According to r²SCAN+SOC, intermetallic BaRh2In5 [Immm] has a N(E) within ~0.2 eV of E_F of 0.488 states/eV per atom.

According to WC, a (110) film of CoFe (about 8 Å thick) has a N(E) within ~0.2 eV of E_F of 0.690 states/eV per atom, a DOS spin polarization near E_F of -54.28 % and a highest spin moment of any atom of 2.823 Bohr magnetons.

At the r²SCAN+rVV10 level, the (311) surface of CrIr3 [Pm-3m] (6.8 Å film) shows a N(E) within ~0.2 eV of E_F of 0.918 states/eV per atom, a DOS spin polarization near E_F of 27.46 % and a highest spin moment of any atom of 3.277 Bohr magnetons.

At the PBEsol level, zirconium iridium arsenide (ZrIrAs) [P-6m2] shows a N(E) within ~0.2 eV of E_F of 0.208 states/eV per atom, an avg. Fermi velocity v_F of 4.726 10⁵ m/s, a Voigt–Reuss–Hill shear modulus of 86.38 GPa, a polycrystalline Young's modulus (Hill) of 226.3 GPa, an elastic stiffness c11 of 364.1 GPa and an elastic stiffness c12 of 211.2 GPa.

At the WC level, the (10-11) surface of MgCu2Zn4 [R-3m] (10.8 Å film) (remark: doubtful: the cells may differ in a second way, such as a distortion that only some of them made, so their differences needn't come from the stated change) shows a N(E) within ~0.2 eV of E_F of 0.292 states/eV per atom.

At the r2SCAN level, the (0001) surface of Ti2Pt3Zn2 [R-3m] (13.2 Å film) shows a N(E) within ~0.2 eV of E_F of 0.424 states/eV per atom.

At the r²SCAN+D3(BJ)-ATM level, the (1 0 0) face of intermetallic Lu2Cu2In [P4/mbm] (10.9 Å thin film) shows a N(E) within ~0.2 eV of E_F of 0.719 states/eV per atom.

At the HSE12s level, the (100) surface of Co2NiCu [I-4m2] (7.0 Å film) shows a N(E) within ~0.2 eV of E_F of 0.261 states/eV per atom, a DOS spin polarization near E_F of 14.22 % and a highest spin moment of any atom of 2.390 Bohr magnetons.

At the r²SCAN+D3(BJ) level, a sheet of NbMo3S4Se4 [Cm] (2 layers) shows a N(E) within ~0.2 eV of E_F of 0.304 states/eV per atom.

At the PBEsol level, a film with its surfaces parallel to the (110) planes of intermetallic Zr2Al3 (approximately 9 Å thick, {210} in cubic notation, with gallium replacing the outermost aluminum) shows a N(E) within ~0.2 eV of E_F of 0.819 states/eV per atom.

At the HSE06 level, the (100) surface of K2NaCdF6 [I4/m] (6.0 Å film) (remark: doubtful: the average over energy may be far from the value at the Fermi level itself, and can even change the other way) shows a N(E) within ~0.2 eV of E_F of 0.854 states/eV per atom.

At the r²SCAN+D3(BJ)-ATM level, the (1 1 0) face of intermetallic Hf3Pd5 [P4/mmm] (12.0 Å thin film) shows a N(E) within ~0.2 eV of E_F of 0.526 states/eV per atom.